Simulation summary

Th2N2S (space group P-3m1); DFT-r2SCAN; electron band mass: 0.74 mₑ
AgCuAs2O6 (space group C2/c); DFT-r2SCAN; electron band mass: 0.71 mₑ
CsOsWO6 (space group Imma); DFT-r2SCAN; electron band mass: 0.79 mₑ
low gallium albite (NaGaSi3O8); DFT-r2SCAN; electron band mass: 0.51 mₑ
AgPb5Br12 (space group C2/m); r2SCAN+rVV10; electron band mass: 27.00 mₑ
manganese tris(metaphosphate) (space group Cc); r2SCAN+U; electron band mass: 18.00 mₑ
CoPO4 (space group C2221); r2SCAN+U; electron band mass: 12.00 mₑ
NaInBr2 (space group Fd-3m); r2SCAN+rVV10; electron band mass: 0.52 mₑ